tetragonal WCa2TeO8 (space group I-4)
functional: r2SCAN meta-GGA
total magnetic moment per atom: 0.00 μB per atom